crystal & space group & method & volume [Å3/atom] \\
\hline
Zr3Si & Pm-3n & LDA & 19.0 \\